Compound & Symmetry & Case & Functional & Formation energy [eV/atom] \\
\hline
iron technetium oxide Fe$_2$TcO$_5$ & P$\bar{3}$c1, trigonal & - & r2SCAN+U & -1.65 \\
cesium strontium hydride CsSrH$_3$ & Pm$\bar{3}$m, cubic & - & SCAN & -0.48 \\
NaCaSb & F-43m & - & r2SCAN & -0.96 \\
chromium manganese hydride Cr$_2$Mn$_3$H$_5$ & C2/m, monoclinic & - & r2SCAN & 0.00 \\
intermetallic ZrFeAl$_4$ & P4/mmm, tetragonal & ISPIN = 1 & r2SCAN & -0.39 \\
lanthanum palladium silicide LaPd$_6$Si$_3$ & P2$_1$/m, monoclinic & - & r2SCAN & -0.70 \\
Ti3FeCo2N & Fd-3m & - & r2SCAN & -0.79 \\
barium zirconium oxide Ba$_2$ZrO$_4$ & P2$_1$/c, monoclinic & - & r2SCAN & -3.34 \\
titanium ruthenium oxide Ti$_2$RuO & P$\bar{6}$m2, hexagonal & - & r2SCAN & -1.47 \\
intermetallic V$_2$Bi & I4/mmm, tetragonal & - & r2SCAN+rVV10 & -0.05 \\
Sc2TiPd4SbTe3 & P-42m & - & r2SCAN & -0.89 \\
ScAgC & C2/m & - & r2SCAN & -0.20 \\
tin tungsten selenide SnWSe$_5$ & P1, triclinic & - & r2SCAN+rVV10 & -0.42 \\
yttrium scandium zirconium oxide YScZrO$_5$ & P$\bar{1}$, triclinic & - & r2SCAN & -3.79 \\
Ni2GaAlS5 & P-3m1 & - & r2SCAN+rVV10 & -0.80 \\
palladium rhodium selenide Pd$_3$RhSe$_4$ & P2/m, monoclinic & - & r2SCAN & -0.32 \\
silver gallium arsenide AgGa$_2$As & Pmm2, orthorhombic & - & r2SCAN+rVV10 & -0.09 \\
strontium manganese gallium oxide SrMnGa$_2$O$_6$ & C2/c, monoclinic & - & r2SCAN+U & -2.35 \\
magnesium aluminum oxide MgAl$_3$O & P4/nmm, tetragonal & - & r2SCAN & -1.15 \\
intermetallic LuOsPd & P1, triclinic & - & r2SCAN & -0.58 \\
intermetallic HfCo$_2$Bi & P3, trigonal & - & r2SCAN+rVV10 & -0.22 \\
chromium oxide Cr$_{12}$O$_{17}$ & C2, monoclinic & - & r2SCAN+U & -2.26 \\
molybdenum cobalt nickel silicide Mo$_2$CoNi$_3$Si$_3$ & Pnma, orthorhombic & - & r2SCAN & -0.42 \\
Ga2TeSe2 & Cc & - & r2SCAN+rVV10 & -0.56 \\